Computed values

(10-10)-oriented hexagonal TiCu2Al surface (P63/mmc), 3.5 Å slab by PET-OMAD-S (machine-learned potential) => surface energy 2.3 J/m²
(11-20)-oriented trigonal Co5Pd3 surface (P3m1), 5.2 Å slab by DFT-PBEsol => surface energy 2.3 J/m²
HfCo4Ge6 (I-42m), (100) surface, 9.2 Å film by PET-OMat-S (machine-learned potential) => surface energy 1.6 J/m²
(11-20)-oriented hexagonal MoRu2Co surface (P-6m2), 8.1 Å slab by WC (remark: doubtful: it includes the strain energy of another functional's geometry) => surface energy 3.0 J/m²
(100)-oriented tetragonal CaZn2Sn2 surface (I4/mmm), 4.5 Å slab by DFT-r2SCAN => surface energy 0.5 J/m²
AlAsO4 (P21), (100) surface, 13.3 Å film by DFT-r2SCAN (remark: doubtful: a missing or small moment may come from starting with too little spin, or none) => surface energy 2.1 J/m²
(11-20)-oriented trigonal ordered Mg0.25Cd0.25Zn0.5Te surface (P3m1), 4.4 Å slab by r²SCAN+rVV10 => surface energy 0.3 J/m²
(001)-oriented orthorhombic Ti5MnPt6 surface (Immm), 11.8 Å slab by DFT-PBEsol => surface energy 2.4 J/m²
LaAgO (P4/nmm), (100) surface, 10.0 Å film by HISS+SOC (remark: doubtful: it includes the strain energy of another functional's geometry) => surface energy 0.8 J/m²
Cu2ZrS3 (C2/m), (001) surface, 6.4 Å film by PET-MAD-S 1.6 (machine-learned potential) => surface energy 0.4 J/m²
(11-20)-oriented rhombohedral PbSnO3 surface (R-3c), 5.8 Å slab by PET-MAD-S 1.6 (machine-learned potential) => surface energy 0.5 J/m²
MgPdF6 (R-3), (10-10) surface, 7.2 Å film by r²SCAN+D3(BJ)-ATM => surface energy 1.4 J/m²
BeCd3S4 (I-42m), (100) surface, 8.4 Å film by PET-OMAD-S (machine-learned potential) => surface energy 1.1 J/m²
(11-20)-oriented rhombohedral YZnAsO surface (R-3m), 7.8 Å slab by DFT-r2SCAN => surface energy 0.9 J/m²
(110)-oriented tetragonal ordered Mg0.8Zn0.2Ag surface (P4/mmm), 9.2 Å slab by DFT-r2SCAN => surface energy 0.9 J/m²
Ag3SiTe4 (I-42m), (100) surface, 6.2 Å film by DFT-r2SCAN => surface energy 0.3 J/m²
(110)-oriented tetragonal SnSe surface (I4/mmm), 6.0 Å slab by DFT-HSE06 (remark: doubtful: it includes the strain energy of another functional's geometry) => surface energy 0.1 J/m²
(110)-oriented tetragonal MnFe2CoPt2 surface (P4mm), 3.7 Å slab by DFT-PBEsol => surface energy 2.5 J/m²
(001)-oriented beta-Sb2O3 surface, 10.8 Å slab by MACE-MPA-0 (machine-learned potential) => surface energy 0.6 J/m²
MgScZr (I4mm), (110) surface, 11.3 Å film by DFT-PBEsol => surface energy 1.4 J/m²
(001)-oriented orthorhombic NbRuP surface (Pnma), 3.6 Å slab by DFT-r2SCAN => surface energy 2.5 J/m²
MgLaZn2In (I-4m2), (100) surface, 4.4 Å film by HSE12+SOC (remark: doubtful: it includes the strain energy of another functional's geometry) => surface energy 1.0 J/m²
(110)-oriented tetragonal ordered Hf0.2Ti0.8C surface (I4/m), 9.8 Å slab by MACE-MPA-0 (machine-learned potential) => surface energy 2.8 J/m²
(110)-oriented tetragonal BeSiSb2 surface (I-42d), 12.3 Å slab by DFT-r2SCAN => surface energy 0.8 J/m²